| compound | symmetry | case | method | remark | result |
|---|---|---|---|---|---|
| Zn2Sn4S3Se3 | C2/m | under 6 GPa pressure | SOGGA | - | electronic density of states near the Fermi level (within about 0.4 eV) 0.197 states/eV per atom |
| PbZn3Se3Te | Imm2 | - | PET-OMAD-S (machine-learned potential) | without LO-TO splitting | top zone-centre optical mode 221 1/cm |
| cesium silver zirconium selenide Cs2Ag2ZrSe4 | C222 | - | HSE06 | - | computed band gap Eg 2.71 eV |
| Au2GeS3 | Imm2 | - | HSE06 | - | computed band gap Eg 0.00 eV |
| LiLa2RuO6 | P21/c | -1.2% biaxial strain in the (001) plane | HSE06 | - | magnetic moment 0.30 Bohr magnetons per atom |
| intermetallic Nb2MoRu | P4/mmm | - | r²SCAN+rVV10 | doubtful | average Fermi velocity 4.181 10⁵ m/s |
| Pb3O4 | Pbam | +1% uniaxial strain along [100], other dimensions held | r²SCAN+rVV10 | - | CBM effective mass 0.53 mₑ |
| TaSeS | R3m | R3m order with 25% unlike pairs | mBEEF | doubtful: it includes the strain energy of another functional's geometry | E − E(R3m order, 15% unlike pairs) -9.720 meV per atom |
| tetragonal copper cadmium germanium selenide | - | - | PET-OMat-S (machine-learned potential) | - | volume per atom 23.9 Å³ per atom |
| Pb7Bi2 | P-31m | -1.6% biaxial strain in the (0001) plane | PBEsol | doubtful: the k-mesh, or the interpolation on it, may be too coarse | electronic density of states near the Fermi level (within about 0.2 eV) 0.638 states/eV per atom; strain energy 3.945 meV per atom; half-trace of the in-plane stress tensor (compression negative) -1.198 GPa |
| GaIn5N3Sb3 | Pmm2 | - | SevenNet-l3i5 (machine-learned potential) | doubtful: it relaxed to a cell whose proportions differ from the given one's by over 8% | bulk modulus 56 GPa |
| sodium scandium ruthenium hydride NaScRuH6 | F-43m | - | HSE06 | doubtful: it includes the strain energy of another functional's geometry | E_form -0.53 eV atom⁻¹ |